tetragonal Al2SiTe (space group P-4m2) | r2SCAN+rVV10 | net magnetic moment μ 0.00 μB/atom
TaIn15As16 (space group I-43m) | r2SCAN+rVV10 (remark: the magnetic order is undecided) | net magnetic moment μ 0.06 μB/atom
orthorhombic Cs2Cu2SnTe4 (space group Ibam) | r2SCAN+rVV10 | net magnetic moment μ 0.00 μB/atom
Ba6Ir (space group Pnma) | r2SCAN (remark: the magnetic order is undecided) | net magnetic moment μ 0.10 μB/atom
La3ScO6 (space group R-3) | r2SCAN+rVV10 | net magnetic moment μ 0.00 μB/atom
orthorhombic CaB5O7F3 (space group Cmc2_1) | r2SCAN | net magnetic moment μ 0.00 μB/atom
rhombohedral ZnMnO3 (space group R-3) | HSE06 | net magnetic moment μ 0.60 μB/atom
rhombohedral SrAg3As2 (space group R-3m) | r2SCAN | net magnetic moment μ 0.00 μB/atom
orthorhombic V2Al5Ge5 (space group Cmcm) | r2SCAN | net magnetic moment μ 0.00 μB/atom
La3Pt8Au (space group R3m) | r2SCAN | net magnetic moment μ 0.00 μB/atom
tetragonal Ti2TaO6 (space group P4_2/mnm) | r2SCAN (remark: the magnetic order is undecided) | net magnetic moment μ 0.11 μB/atom
Tb2SnTe (space group I41/amd) | HSE06 (remark: 4f moments left out) | net magnetic moment μ 0.00 μB/atom
tetragonal Sc4RhIn3 (space group P4/mmm) | revTPSS (remark: the magnetic order is undecided) | net magnetic moment μ 0.00 μB/atom
orthorhombic CaFe4As3 (space group Pnma) | r2SCAN | net magnetic moment μ 0.00 μB/atom
tetragonal ZrSe (space group P4/nmm) | r2SCAN | net magnetic moment μ 0.00 μB/atom
In8Mo(PF6)7F6 (space group P-1) | r2SCAN (remark: the magnetic order is undecided) | net magnetic moment μ 0.02 μB/atom